Task: estimate the DFT-r2SCAN result for triclinic Br4Cl2LiNaPb2 [P1].
Answer: E_f -1.51 eV/atom

Q: What does DFT-PBEsol give for the neutral V(Fe) defect in monoclinic FeHf6Ni [C2/m] (32-atom cell, chemical potentials of the pure elements)?
A: The formation energy E_f is 1.16 eV.